## TbRu₂Si₂ (I4/mmm, No. 139)
r2SCAN meta-GGA results
D(EF): 0.42 per eV per atom

## Cu3VTe3Se (R3m)
r2SCAN meta-GGA results
11 component of the elastic stiffness tensor in Voigt notation: 68.5 GPa
12 component of the elastic stiffness tensor in Voigt notation: 22.9 GPa
13 component of the elastic stiffness tensor in Voigt notation: 19.7 GPa
33 component of the elastic stiffness tensor in Voigt notation: 59.3 GPa
44 component of the elastic stiffness tensor in Voigt notation: 20.7 GPa
14 component of the elastic stiffness tensor in Voigt notation: 0.6 GPa